DFT results

With r2SCAN, we obtain for CaPdF$_{6}$ (P$\bar{3}$1c) (remark: without LO-TO splitting) a highest optical phonon frequency at Γ of 658 cm-1.
Calculations on MgV$_{8}$O$_{20}$ (Pm) with r2SCAN+U+rVV10 (remark: without LO-TO splitting) yield a highest optical phonon frequency at Γ of 1088 cm-1.